First-principles data

4H-SiC, nearest-neighbor Ga_Si–F_C pair, 4H polytype, charge +2, C1 symmetry, atom: the defect's F, with 2 Si as neighbours; r²SCAN; highest local vibrational mode (LVM) frequency with only this atom allowed to move: 296 cm-1; Einstein wavenumber along the intermediate principal axis (all other atoms fixed): 269 cm-1; single-atom vibrational frequency in the softest direction with all other atoms frozen: 197 cm-1
beta-Si3N4, nearest-neighbor O_i–O_N pair, charge -1, Cs symmetry, atom: the defect's O with the longer distance to its nearest Si, with 2 Si as neighbours; PBEsol at r2SCAN's lattice (remark: the structure may be metastable in r2SCAN); highest local vibrational mode (LVM) frequency with only this atom allowed to move: 853 cm-1
θ-Al2O3, nearest-neighbor H_i–V_O pair, charge -1, at a 3-fold site of O, Cs symmetry, atom: the defect's H, with 2 Al as neighbours; r²SCAN; highest local vibrational mode (LVM) frequency with only this atom allowed to move: 2129 cm-1; Einstein wavenumber along the intermediate principal axis (all other atoms fixed): 1660 cm-1; single-atom vibrational frequency in the softest direction with all other atoms frozen: 1144 cm-1
monoclinic HfO2, nearest-neighbor Si_Hf–F_O pair, charge +1, at a 3-fold site of O, C1 symmetry, atom: the defect's Si, with 5 O as neighbours; PBEsol at r2SCAN's lattice; highest local vibrational mode (LVM) frequency with only this atom allowed to move: 521 cm-1
alpha-quartz SiO2 (P3221), F on O's site, charge +1, C1 symmetry, atom: the defect's F, with 2 Si as neighbours; RPBE at r2SCAN's lattice; highest local vibrational mode (LVM) frequency with only this atom allowed to move: 502 cm-1
Si-I, nearest-neighbor Na_i–B_Si pair, charge 0, C3v symmetry, atom: the defect's B, with 4 Si and 1 Na as neighbours; r²SCAN; highest local vibrational mode (LVM) frequency with only this atom allowed to move: 640 cm-1; Einstein wavenumber along the intermediate principal axis (all other atoms fixed): 474 cm-1; single-atom vibrational frequency in the softest direction with all other atoms frozen: 468 cm-1
InGaZnO4 (P2/m), N_O center, Ga and Zn ordered in rows, charge +4, C1 symmetry, atom: the defect's N, with 2 O and 1 In as neighbours; r²SCAN (remark: further local modes may be missing); highest local vibrational mode (LVM) frequency with only this atom allowed to move: 910 cm-1; Einstein wavenumber along the intermediate principal axis (all other atoms fixed): 741 cm-1; single-atom vibrational frequency in the softest direction with all other atoms frozen: 345 cm-1